MACE-MPA-0 (machine-learned potential) predicts that a neutral Sc-on-Al antisite (ScAl) (site 4 of 7) in ScAl7N8 (space group #6) (32-atom supercell, referenced to the pure elements) has an E_form of 0.0 eV.

GGA-PBEsol predicts that a neutral Ga-on-Lu antisite in LuGa3 (space group Pm-3m) (32-atom cell, Ga-rich) has an E_form of 0.8 eV.